Simulation summary

Compound, Space group, Functional, Density of states within about 0.2 eV of the Fermi level [states/eV per atom]
Mn₂Nb₂ScTa, Imm2, r2SCAN, 0.656